DFT results

formula	symmetry	system	theory	result
SnGe4Pb	P21, No. 4	-	DFT (r2SCAN)	calculated band gap Eg 0.00 eV
Th5Sb3	P63/mcm	on the lattice of Th5Bi3	r2SCAN+D3(BJ)+SOC	DOS near EF (about ±0.4 eV) 0.976 states/eV per atom
MgCd2Te3	Imm2, No. 44	-	PBE0@PBE	calculated Eg^dir 2.668 eV
Al3P2As	Imm2, No. 44	-	DFT (LDA)	wavenumber of the lowest-lying optical phonon at the Brillouin zone centre (negative if imaginary) 107.1 1/cm; mean high-frequency relative permittivity 8.699